Au2La3 (Fmmm) was studied in HSE, where its Debye temperature ΘD from the average sound velocity equals 163.2 K.

Within MACE-MPA-0 (machine-learned potential), Fe2Ti5Ta (P-4m2) is found to have a Debye temperature ΘD from the average sound velocity of 272.6 K.

HfRhPtIn (I-4m2) was studied in GGA-PBEsol, where its Debye temperature ΘD from the average sound velocity equals 277.9 K.

Within GGA-PBEsol, ordered In0.5Al0.5Te (R3m) is found to have a Debye temperature ΘD from the average sound velocity of 216.9 K.

Within PET-OMAD-S+D3(BJ) (machine-learned potential), GaAlAgLiS4 (I-4) is found to have a Debye temperature ΘD from the average sound velocity of 294.7 K.

PtPdLa4N4 (Cmmm) was studied in r²SCAN, where its Debye temperature ΘD from the average sound velocity equals 324.2 K.

FeCrLa2B8 (Amm2) was studied in PET-OMat-S (machine-learned potential), where its Debye temperature ΘD from the average sound velocity equals 704.1 K.

Cd4Ni3 (I4/mmm) was studied in PET-OMat-S (machine-learned potential), where its Debye temperature ΘD from the average sound velocity equals 220.1 K.

Al5AgSe8 (P-42m) was studied in GGA-PBEsol, where its Debye temperature ΘD from the average sound velocity equals 239.5 K.

Ca4SnGeTe6 (C2/m) was studied in PBE0, where its Debye temperature ΘD from the average sound velocity equals 241.7 K.

Within GGA-PBEsol, WSr2O5 (C2) is found to have a Debye temperature ΘD from the average sound velocity of 264.7 K.

InTl4I5 (Immm) was studied in GGA-PBEsol, where its Debye temperature ΘD from the average sound velocity equals 103.6 K.

Within GGA-PBEsol, RbLi2AcBi2 (P-3m1) is found to have a Debye temperature ΘD from the average sound velocity of 172.4 K.

Within PET-OMat-S (machine-learned potential), Ca2SiTe2Se2 (Cmmm) is found to have a Debye temperature ΘD from the average sound velocity of 223.3 K.

Within GGA-PBEsol, Sr3Au2Ga4 (C2/m) is found to have a Debye temperature ΘD from the average sound velocity of 209.0 K.

Within GGA-PBEsol, MnCr3O8 (Cm) is found to have a Debye temperature ΘD from the average sound velocity of 617.9 K.